Computed values

According to HSE06 hybrid DFT, a nitrogen-on-oxygen substitution paired with a niobium-on-zirconium substitution in monoclinic ZrO₂ (space group P2₁/c, monoclinic) (charge +1, spin 1/2, on the O site with 3 Zr at a mean 2.09 Å, about C1 symmetry, nucleus: Zr with 6 O at 2.03 to 2.27 Å and 1 N at 2.25 Å, 2.25 Å from the atom with the most spin) (remark: hardly checked against measurements for such a metal; this charge is never the stable one; the isotropic part lacks core polarization) has a ⁹¹Zr dipolar hyperfine term T (A∥ = a_iso + 2T) of 0.49 MHz.

At the DD-PBE0 on HSE06 geometries level, a magnesium-on-hafnium substitution paired with a tungsten-on-hafnium substitution in HfZrO₄ (space group Pc, monoclinic) (polar orthorhombic phase, Hf and Zr in alternate (001) planes, charge -1, spin 1/2, about C1 symmetry, nucleus: Zr with 7 O at 2.02 to 2.26 Å, 3.44 Å from the atom with the most spin) (remark: hardly checked against measurements for such a metal; the isotropic part lacks core polarization) shows a ⁹¹Zr dipolar hyperfine term T (A∥ = a_iso + 2T) of 0.55 MHz.